Computed values

MgAl2O4 spinel (No. 227); PBE+D3; calculated E_g (direct) 5.33 eV